compound	symmetry	method	result
Sr3EuRhO6 (strontium europium rhodium oxide)	#167	DFT (r2SCAN)	electron density of states mass 23 m_e; effective density of conduction states at 300 K 2.7e+21 per cm³; distance to the next conduction band of its spin 2.07 eV; hole mass 4.4 m_e; hole density of states mass 8.6 m_e; effective density of valence states at 300 K 6.3e+20 per cm³
Cs2Pd2UTe4 (cesium palladium uranium telluride)	#12	r2SCAN+rVV10	band centre from the Fermi level (filled shells, U 5f) -0.84 eV; electrons per atom (filled shells, Te 5s) 1.7; band centre from the Fermi level (filled shells, Te 5s) -11.23 eV; electrons per atom (filled shells, Te 5p) 4.5; band centre from the Fermi level (filled shells, Te 5p) -2.75 eV
Pd6Al2B	Fm-3m	DFT (r2SCAN)	reflectance (450 nm) 57 %; reflectance (550 nm) 63 %; reflectance (633 nm) 68 %; reflectance (650 nm) 68 %
Li2EuSiO4	#152	DFT (r2SCAN)	mean electron mass 0.67 electron masses
BaNi5Ge3	Cmcm	DFT (r2SCAN)	plasma frequency 2.68 eV; rms Fermi velocity 2.88 ×10⁵ m/s; resistivity times mean free path 21.2 ×10⁻¹⁶ Ω m²; lowest plasma frequency 2.30 eV; highest plasma frequency 3.11 eV; resistivity times mean free path along best axis 16.2 ×10⁻¹⁶ Ω m²
intermetallic MgRhAuZn	#47	DFT (r2SCAN)	interband ε2 (0.5 eV) 38; interband ε2 (0.75 eV) 33; interband ε2 (1 eV) 30; interband ε2 (1.25 eV) 25; interband ε2 (1.5 eV) 21; interband ε2 (2 eV) 16
CuPtS2 (copper platinum sulfide)	#53	DFT (r2SCAN)	resistivity times mean free path along worst axis 35.9 ×10⁻¹⁶ Ω m²
intermetallic La2RhSn2	#12	DFT (r2SCAN)	states at the Fermi level 0.44 per eV per atom